Relaxed structures from a DFT study of Nb on Cu's site at the 1/2⟨110⟩ 60° dislocation in Cu (Fm-3m)

They can include metastable forms and reference structures, such as a clean host or a free molecule. Learned potentials proposed many of the starting structures, and made any amorphous part.

The defect in the dipole's cell (Cu629Nb), relaxed in PBEsol with the first 423 atoms held:
630
Lattice="38.3183 0 -0.6299 1.134 24.7042 0.6525 0 0 7.559" pbc="T T T"
Cu 37.302 9.267 -0.253
Cu 34.447 11.239 -0.177
Cu 31.819 0.883 -0.057
Cu 25.798 4.902 -0.086
Cu 21.376 4.965 -0.121
Cu 16.905 5.121 -0.135
Cu 22.924 6.986 -0.073
Cu 27.272 6.958 -0.053
Cu 31.613 7.018 -0.056
Cu 18.603 7.118 -0.092
Cu 35.933 7.139 -0.117
Cu 33.022 9.123 -0.106
Cu 30.176 11.139 -0.064
Cu 36.321 1.027 0.007
Cu 33.232 2.956 -0.027
Cu 37.722 3.107 0.033
Cu 30.205 4.933 -0.049
Cu 34.618 5.036 -0.019
Cu 24.434 9.028 -0.037
Cu 28.729 9.04 -0.048
Cu 20.152 9.137 -0.045
Cu 1.882 7.311 0.271
Cu 34.638 21.572 0.59
Cu 36.044 23.65 0.636
Cu 2.519 1.179 0.718
Cu 0.779 5.183 0.729
Cu 37.773 19.651 0.664
Cu 39.147 21.733 0.676
Cu 3.948 3.23 0.837
Cu 36.519 17.538 0.844
Cu 7.054 1.239 0.867
Cu 38.01 13.446 0.908
Cu 11.574 1.232 0.953
Cu 8.514 3.272 1.002
Cu 5.376 5.264 1.049
Cu 36.582 11.314 0.997
Cu 35.155 15.408 1.004
Cu 13.071 3.241 1.051
Cu 19.151 5.034 1.129
Cu 14.624 5.216 1.125
Cu 9.965 5.306 1.124
Cu 38.073 7.225 1.056
Cu 35.164 9.186 1.094
Cu 33.741 13.292 1.095
Cu 34.068 0.947 1.237
Cu 31.001 2.902 1.207
Cu 23.59 4.921 1.154
Cu 28.002 4.907 1.194
Cu 32.408 4.977 1.225
Cu 20.756 7.04 1.176
Cu 25.098 6.959 1.198
Cu 29.444 6.98 1.209
Cu 33.777 7.071 1.185
Cu 16.478 7.215 1.163
Cu 8.213 7.37 1.197
Cu 12.332 7.409 1.169
Cu 26.582 9.021 1.222
Cu 22.288 9.067 1.22
Cu 30.876 9.075 1.191
Cu 18.027 9.23 1.212
Cu 13.807 9.441 1.219
Cu 9.595 9.493 1.25
Cu 32.311 11.181 1.15
Cu 35.471 3.026 1.258
Cu 36.843 5.107 1.274
Cu 5.38 9.435 1.33
Cu 6.79 11.538 1.327
Cu 15.279 11.455 1.26
Cu 11.032 11.574 1.276
Cu 8.23 13.638 1.325
Cu 12.496 13.624 1.302
Cu 9.696 15.72 1.333
Cu 13.987 15.659 1.337
Cu 6.839 17.767 1.347
Cu 3.883 19.775 1.335
Cu 2.234 23.81 1.326
Cu 4.005 7.338 1.35
Cu 2.533 11.462 1.442
Cu 3.964 13.57 1.393
Cu 1.111 15.571 1.445
Cu 5.401 15.675 1.358
Cu 2.503 17.683 1.365
Cu 11.186 17.778 1.36
Cu 8.288 19.837 1.367
Cu 12.703 19.811 1.406
Cu 5.296 21.849 1.355
Cu 9.753 21.882 1.421
Cu 6.732 23.905 1.412
Cu 1.119 9.351 1.524
Cu 14.21 21.822 1.469
Cu 11.227 23.913 1.505
Cu 0.26 1.11 1.93
Cu 35.528 19.575 1.856
Cu 36.899 21.653 1.904
Cu 33.785 23.576 1.852
Cu 38.3 23.733 1.927
Cu 1.669 3.186 1.986
Cu 38.663 17.619 2.031
Cu 4.785 1.219 2.052
Cu 9.318 1.248 2.18
Cu 13.827 1.177 2.232
Cu 6.231 3.251 2.2
Cu 3.078 5.236 2.17
Cu 38.716 11.397 2.162
Cu 37.29 15.494 2.156
Cu 34.39 17.446 2.242
Cu 15.343 3.156 2.32
Cu 10.794 3.279 2.294
Cu 37.302 9.267 2.267
Cu 34.447 11.239 2.343
Cu 35.876 13.363 2.262
Cu 25.798 4.902 2.434
Cu 21.376 4.965 2.399
Cu 16.905 5.121 2.384
Cu 7.662 5.286 2.365
Cu 12.299 5.29 2.387
Cu 22.924 6.986 2.447
Cu 18.603 7.118 2.427
Cu 35.933 7.139 2.403
Cu 14.389 7.326 2.424
Cu 10.282 7.41 2.438
Cu 33.022 9.123 2.414
Cu 31.819 0.883 2.463
Cu 36.321 1.027 2.526
Cu 33.232 2.956 2.492
Cu 30.205 4.933 2.47
Cu 34.618 5.036 2.501
Cu 27.272 6.958 2.466
Cu 31.613 7.018 2.463
Cu 6.117 7.343 2.503
Cu 24.434 9.028 2.483
Cu 28.729 9.04 2.472
Cu 20.152 9.137 2.475
Cu 15.915 9.339 2.473
Cu 7.49 9.461 2.54
Cu 11.7 9.499 2.49
Cu 30.176 11.139 2.456
Cu 17.398 11.351 2.517
Cu 13.156 11.537 2.525
Cu 37.722 3.107 2.552
Cu 4.665 11.505 2.634
Cu 8.911 11.566 2.556
Cu 6.098 13.609 2.611
Cu 10.362 13.648 2.569
Cu 14.627 13.561 2.56
Cu 7.548 15.706 2.6
Cu 11.843 15.705 2.593
Cu 4.669 17.732 2.61
Cu 13.359 17.744 2.632
Cu 9.011 17.784 2.611
Cu 1.675 19.72 2.579
Cu 6.086 19.815 2.609
Cu 10.493 19.836 2.647
Cu 3.066 21.799 2.589
Cu 7.524 21.876 2.647
Cu 4.482 23.87 2.623
Cu 3.256 9.406 2.669
Cu 1.828 13.517 2.715
Cu 3.254 15.63 2.651
Cu 11.98 21.866 2.709
Cu 8.982 23.918 2.724
Cu 1.882 7.311 2.79
Cu 13.468 23.881 2.791
Cu 34.638 21.572 3.11
Cu 2.519 1.179 3.238
Cu 0.779 5.183 3.249
Cu 37.773 19.651 3.183
Cu 39.147 21.733 3.195
Cu 36.044 23.65 3.156
Cu 7.054 1.239 3.387
Cu 3.948 3.23 3.357
Cu 38.01 13.446 3.427
Cu 36.519 17.538 3.364
Cu 11.574 1.232 3.472
Cu 8.514 3.272 3.521
Cu 36.582 11.314 3.517
Cu 35.155 15.408 3.524
Cu 13.071 3.241 3.571
Cu 19.151 5.034 3.649
Cu 14.624 5.216 3.644
Cu 5.376 5.264 3.569
Cu 9.965 5.306 3.644
Cu 38.073 7.225 3.576
Cu 35.164 9.186 3.614
Cu 33.741 13.292 3.615
Cu 31.001 2.902 3.727
Cu 23.59 4.921 3.674
Cu 28.002 4.907 3.713
Cu 32.408 4.977 3.744
Cu 20.756 7.04 3.696
Cu 25.098 6.959 3.718
Cu 29.444 6.98 3.729
Cu 33.777 7.071 3.705
Cu 16.478 7.215 3.683
Cu 8.213 7.37 3.717
Cu 12.332 7.409 3.689
Cu 26.582 9.021 3.741
Cu 22.288 9.067 3.739
Cu 30.876 9.075 3.711
Cu 18.027 9.23 3.732
Cu 13.807 9.441 3.739
Cu 32.311 11.181 3.669
Cu 34.068 0.947 3.757
Cu 35.471 3.026 3.777
Cu 36.843 5.107 3.793
Cu 5.38 9.435 3.849
Cu 9.595 9.493 3.769
Cu 6.79 11.538 3.847
Cu 15.279 11.455 3.779
Cu 11.032 11.574 3.796
Cu 8.23 13.638 3.844
Cu 12.496 13.624 3.822
Cu 2.234 23.81 3.846
Cu 4.005 7.338 3.87
Cu 3.964 13.57 3.913
Cu 5.401 15.675 3.878
Cu 9.696 15.72 3.853
Cu 13.987 15.659 3.857
Cu 2.503 17.683 3.885
Cu 6.839 17.767 3.866
Cu 11.186 17.778 3.88
Cu 3.883 19.775 3.854
Cu 8.288 19.837 3.887
Cu 12.703 19.811 3.925
Cu 5.296 21.849 3.875
Cu 9.753 21.882 3.941
Cu 6.732 23.905 3.932
Cu 1.119 9.351 4.043
Cu 2.533 11.462 3.961
Cu 1.111 15.571 3.965
Cu 14.21 21.822 3.989
Cu 11.227 23.913 4.024
Cu 0.26 1.11 4.449
Cu 35.528 19.575 4.376
Cu 36.899 21.653 4.424
Cu 33.785 23.576 4.372
Cu 38.3 23.733 4.447
Cu 1.669 3.186 4.505
Cu 38.663 17.619 4.55
Cu 4.785 1.219 4.571
Cu 9.318 1.248 4.7
Cu 6.231 3.251 4.719
Cu 3.078 5.236 4.69
Cu 38.716 11.397 4.681
Cu 37.29 15.494 4.676
Cu 13.827 1.177 4.751
Cu 15.343 3.156 4.84
Cu 10.794 3.279 4.814
Cu 37.302 9.267 4.786
Cu 35.876 13.363 4.781
Cu 34.39 17.446 4.762
Cu 21.376 4.965 4.919
Cu 16.905 5.121 4.904
Cu 7.662 5.286 4.885
Cu 12.299 5.29 4.907
Cu 18.603 7.118 4.947
Cu 35.933 7.139 4.922
Cu 14.389 7.326 4.943
Cu 33.022 9.123 4.934
Cu 34.447 11.239 4.862
Cu 31.819 0.883 4.982
Cu 36.321 1.027 5.046
Cu 33.232 2.956 5.012
Cu 25.798 4.902 4.953
Cu 30.205 4.933 4.99
Cu 34.618 5.036 5.02
Cu 22.924 6.986 4.966
Cu 27.272 6.958 4.986
Cu 31.613 7.018 4.983
Cu 6.117 7.343 5.022
Cu 10.282 7.41 4.958
Cu 24.434 9.028 5.003
Cu 28.729 9.04 4.992
Cu 20.152 9.137 4.994
Cu 15.915 9.339 4.992
Cu 11.7 9.499 5.01
Cu 30.176 11.139 4.975
Cu 17.398 11.351 5.037
Cu 13.156 11.537 5.045
Cu 37.722 3.107 5.072
Cu 7.49 9.461 5.06
Cu 8.911 11.566 5.076
Cu 6.098 13.609 5.131
Cu 10.362 13.648 5.089
Cu 14.627 13.561 5.08
Cu 7.548 15.706 5.12
Cu 11.843 15.705 5.113
Cu 4.669 17.732 5.129
Cu 9.011 17.784 5.13
Cu 1.675 19.72 5.099
Cu 6.086 19.815 5.129
Cu 3.066 21.799 5.109
Cu 4.482 23.87 5.142
Cu 3.256 9.406 5.188
Cu 4.665 11.505 5.153
Cu 1.828 13.517 5.234
Cu 3.254 15.63 5.17
Cu 13.359 17.744 5.151
Cu 10.493 19.836 5.167
Cu 7.524 21.876 5.167
Cu 11.98 21.866 5.229
Cu 8.982 23.918 5.244
Cu 1.882 7.311 5.31
Cu 13.468 23.881 5.311
Cu 34.638 21.571 5.63
Cu 37.773 19.651 5.703
Cu 39.147 21.733 5.715
Cu 36.044 23.65 5.675
Cu 2.519 1.179 5.758
Cu 0.779 5.183 5.768
Cu 7.054 1.239 5.907
Cu 3.948 3.23 5.877
Cu 38.01 13.446 5.947
Cu 36.519 17.538 5.883
Cu 11.574 1.232 5.992
Cu 8.514 3.272 6.041
Cu 36.582 11.314 6.036
Cu 35.155 15.408 6.043
Cu 13.071 3.241 6.09
Cu 5.376 5.264 6.088
Cu 38.073 7.225 6.096
Cu 35.164 9.186 6.133
Cu 33.741 13.292 6.134
Cu 31.001 2.902 6.247
Cu 23.59 4.921 6.194
Cu 28.002 4.907 6.233
Cu 19.151 5.034 6.168
Cu 14.624 5.216 6.164
Cu 9.965 5.306 6.164
Cu 20.756 7.04 6.215
Cu 25.098 6.959 6.237
Cu 29.444 6.98 6.249
Cu 33.777 7.071 6.224
Cu 16.478 7.215 6.202
Cu 8.213 7.37 6.236
Cu 12.332 7.409 6.209
Cu 30.876 9.075 6.231
Cu 32.311 11.181 6.189
Cu 34.068 0.947 6.277
Cu 35.471 3.026 6.297
Cu 32.408 4.977 6.264
Cu 36.843 5.107 6.313
Cu 26.582 9.021 6.261
Cu 22.288 9.067 6.259
Cu 18.027 9.23 6.251
Cu 13.807 9.441 6.258
Cu 9.595 9.493 6.289
Cu 15.279 11.455 6.299
Cu 11.032 11.574 6.316
Cu 12.496 13.624 6.342
Cu 4.005 7.338 6.389
Cu 5.38 9.435 6.369
Cu 6.79 11.538 6.367
Cu 3.964 13.57 6.433
Cu 8.23 13.638 6.364
Cu 5.401 15.675 6.397
Cu 9.696 15.72 6.373
Cu 13.987 15.659 6.377
Cu 2.503 17.683 6.404
Cu 6.839 17.767 6.386
Cu 11.186 17.778 6.4
Cu 3.883 19.775 6.374
Cu 8.288 19.837 6.406
Cu 12.703 19.811 6.445
Cu 5.296 21.849 6.395
Cu 2.234 23.81 6.365
Cu 2.533 11.462 6.481
Cu 1.111 15.571 6.484
Cu 14.21 21.822 6.509
Cu 9.753 21.882 6.461
Cu 6.732 23.905 6.452
Cu 11.227 23.913 6.544
Cu 1.119 9.351 6.563
Cu 35.528 19.575 6.895
Cu 36.899 21.653 6.944
Cu 33.785 23.576 6.892
Cu 0.26 1.11 6.969
Cu 1.669 3.186 7.025
Cu 38.3 23.733 6.966
Cu 4.785 1.219 7.091
Cu 38.663 17.619 7.07
Cu 9.318 1.248 7.22
Cu 6.231 3.251 7.239
Cu 3.078 5.236 7.209
Cu 38.716 11.397 7.201
Cu 37.29 15.494 7.196
Cu 13.827 1.177 7.271
Cu 10.794 3.279 7.334
Cu 35.876 13.363 7.301
Cu 34.39 17.446 7.281
Cu 15.343 3.156 7.359
Cu 7.662 5.286 7.405
Cu 12.299 5.29 7.426
Cu 6.117 7.343 7.542
Cu 14.389 7.326 7.463
Cu 10.282 7.41 7.478
Cu 15.915 9.339 7.512
Cu 11.7 9.499 7.53
Cu 7.49 9.461 7.58
Cu 17.398 11.351 7.556
Cu 13.156 11.537 7.565
Cu 8.911 11.566 7.595
Cu 10.362 13.648 7.61
Cu 14.627 13.561 7.599
Cu 7.548 15.706 7.64
Cu 11.843 15.705 7.633
Cu 4.669 17.732 7.649
Cu 1.675 19.72 7.619
Cu 6.086 19.815 7.648
Cu 3.066 21.799 7.628
Cu 3.256 9.406 7.708
Cu 4.665 11.505 7.673
Cu 6.098 13.609 7.651
Cu 3.254 15.63 7.69
Cu 13.359 17.744 7.671
Cu 9.011 17.784 7.651
Cu 10.493 19.836 7.686
Cu 7.524 21.876 7.688
Cu 11.98 21.866 7.75
Cu 4.482 23.87 7.662
Cu 1.828 13.517 7.754
Cu 8.982 23.918 7.763
Cu 13.468 23.881 7.83
Cu 18.333 1 -0.263
Cu 27.333 0.839 -0.151
Cu 22.831 0.857 -0.225
Cu 19.85 2.972 -0.183
Cu 24.317 2.87 -0.144
Cu 28.777 2.876 -0.082
Cu 31.609 13.242 -0.092
Cu 25.914 11.084 -0.016
Cu 21.643 11.157 -0.005
Cu 23.115 13.17 0.028
Cu 27.363 13.176 -0.005
Cu 28.779 15.287 0.006
Cu 30.162 17.396 0.03
Cu 24.578 15.19 0.061
Cu 25.979 17.335 0.11
Cu 21.899 17.407 0.127
Nb 24.012 19.409 0.164
Cu 28.682 19.462 0.204
Cu 25.563 21.508 0.278
Cu 22.467 23.565 0.331
Cu 33.243 19.515 0.441
Cu 30.092 21.499 0.388
Cu 27.013 23.523 0.396
Cu 31.525 23.532 0.529
Cu 20.586 0.914 1.012
Cu 16.08 1.092 0.985
Cu 25.076 0.825 1.065
Cu 22.087 2.909 1.093
Cu 26.544 2.858 1.145
Cu 17.601 3.061 1.067
Cu 29.572 0.846 1.16
Cu 28.046 11.107 1.226
Cu 29.483 13.209 1.22
Cu 30.894 15.308 1.209
Cu 32.27 17.401 1.164
Cu 23.777 11.096 1.253
Cu 19.516 11.246 1.256
Cu 25.246 13.141 1.277
Cu 20.986 13.258 1.294
Cu 16.753 13.472 1.3
Cu 26.678 15.248 1.3
Cu 22.455 15.251 1.333
Cu 18.246 15.491 1.344
Cu 28.06 17.377 1.345
Cu 23.941 17.204 1.416
Cu 19.797 17.507 1.389
Cu 15.523 17.683 1.383
Cu 26.408 19.447 1.446
Cu 21.623 19.521 1.448
Cu 17.133 19.688 1.428
Cu 30.948 19.482 1.538
Cu 23.214 21.516 1.531
Cu 18.688 21.667 1.489
Cu 15.71 23.818 1.549
Cu 27.819 21.488 1.579
Cu 24.73 23.51 1.618
Cu 20.211 23.64 1.572
Cu 29.259 23.514 1.715
Cu 32.366 21.519 1.755
Cu 22.831 0.85 2.294
Cu 18.334 1 2.255
Cu 19.848 2.98 2.333
Cu 27.315 0.821 2.369
Cu 24.317 2.868 2.375
Cu 28.771 2.867 2.439
Cu 31.609 13.242 2.428
Cu 33.02 15.343 2.381
Cu 25.916 11.079 2.502
Cu 21.642 11.157 2.515
Cu 23.114 13.171 2.549
Cu 27.364 13.177 2.516
Cu 28.781 15.288 2.524
Cu 18.872 13.369 2.558
Cu 24.583 15.172 2.595
Cu 20.356 15.385 2.601
Cu 16.123 15.583 2.601
Cu 25.987 17.338 2.63
Cu 21.882 17.397 2.648
Cu 30.157 17.399 2.55
Cu 17.674 17.602 2.65
Cu 23.983 19.41 2.718
Cu 28.675 19.463 2.729
Cu 19.358 19.604 2.698
Cu 14.911 19.76 2.679
Cu 16.443 21.754 2.742
Cu 25.496 21.44 2.79
Cu 20.934 21.581 2.761
Cu 17.956 23.733 2.821
Cu 30.085 21.497 2.909
Cu 26.975 23.483 2.916
Cu 22.46 23.566 2.859
Cu 33.249 19.515 2.959
Cu 31.522 23.531 3.049
Cu 20.576 0.933 3.528
Cu 16.08 1.093 3.505
Cu 25.07 0.819 3.584
Cu 22.088 2.907 3.612
Cu 17.602 3.061 3.586
Cu 29.567 0.841 3.679
Cu 26.543 2.856 3.665
Cu 28.046 11.104 3.746
Cu 29.483 13.211 3.739
Cu 30.893 15.31 3.729
Cu 32.27 17.401 3.681
Cu 23.777 11.097 3.772
Cu 19.516 11.247 3.775
Cu 25.251 13.125 3.798
Cu 20.989 13.262 3.814
Cu 16.752 13.47 3.82
Cu 26.68 15.256 3.819
Cu 22.462 15.268 3.852
Cu 18.245 15.489 3.864
Cu 23.938 17.267 3.897
Cu 28.058 17.383 3.869
Cu 19.799 17.51 3.911
Cu 15.523 17.682 3.902
Cu 21.636 19.513 3.949
Cu 17.12 19.688 3.949
Cu 26.361 19.434 3.957
Cu 23.207 21.484 4.031
Cu 18.681 21.669 4.011
Cu 30.959 19.482 4.056
Cu 27.788 21.468 4.098
Cu 24.719 23.489 4.137
Cu 20.206 23.645 4.092
Cu 15.708 23.818 4.069
Cu 29.247 23.503 4.234
Cu 32.367 21.519 4.274
Cu 22.83 0.853 4.813
Cu 18.333 0.999 4.777
Cu 27.315 0.82 4.887
Cu 24.317 2.869 4.894
Cu 19.849 2.977 4.858
Cu 31.609 13.242 4.947
Cu 33.019 15.343 4.9
Cu 28.771 2.868 4.957
Cu 25.916 11.078 5.027
Cu 21.642 11.157 5.035
Cu 27.365 13.177 5.032
Cu 28.783 15.288 5.045
Cu 23.114 13.173 5.067
Cu 18.872 13.369 5.078
Cu 24.583 15.183 5.088
Cu 20.357 15.385 5.12
Cu 16.122 15.583 5.122
Cu 30.161 17.397 5.068
Cu 25.987 17.336 5.151
Cu 21.882 17.398 5.168
Cu 17.674 17.602 5.167
Cu 23.98 19.398 5.17
Cu 28.682 19.46 5.233
Cu 19.359 19.604 5.207
Cu 14.91 19.76 5.202
Cu 25.486 21.43 5.322
Cu 20.933 21.585 5.272
Cu 16.442 21.754 5.263
Cu 17.956 23.732 5.341
Cu 30.087 21.496 5.424
Cu 26.973 23.481 5.433
Cu 22.454 23.583 5.354
Cu 33.245 19.515 5.48
Cu 31.525 23.531 5.568
Cu 16.081 1.092 6.024
Cu 25.072 0.826 6.102
Cu 20.584 0.916 6.051
Cu 22.088 2.909 6.132
Cu 17.602 3.062 6.106
Cu 29.572 0.845 6.198
Cu 26.543 2.858 6.184
Cu 30.895 15.308 6.249
Cu 32.27 17.401 6.202
Cu 23.778 11.096 6.291
Cu 28.046 11.108 6.265
Cu 19.517 11.246 6.295
Cu 25.245 13.143 6.315
Cu 29.483 13.21 6.259
Cu 20.986 13.259 6.334
Cu 16.753 13.471 6.339
Cu 26.679 15.246 6.338
Cu 22.455 15.253 6.371
Cu 18.246 15.489 6.383
Cu 23.94 17.215 6.384
Cu 28.063 17.377 6.389
Cu 19.796 17.507 6.433
Cu 15.524 17.682 6.42
Cu 26.42 19.441 6.466
Cu 21.623 19.525 6.451
Cu 17.134 19.688 6.469
Cu 23.202 21.538 6.522
Cu 18.687 21.667 6.532
Cu 30.95 19.482 6.576
Cu 27.821 21.484 6.614
Cu 20.21 23.64 6.614
Cu 15.71 23.818 6.588
Cu 24.725 23.513 6.656
Cu 32.367 21.518 6.793
Cu 29.26 23.511 6.751
Cu 33.021 15.343 7.42
Cu 18.869 13.366 7.598
Cu 20.355 15.383 7.64
Cu 16.123 15.583 7.641
Cu 17.671 17.602 7.688
Cu 19.371 19.603 7.732
Cu 14.914 19.76 7.72
Cu 20.95 21.576 7.797
Cu 16.441 21.755 7.782
Cu 17.957 23.732 7.861
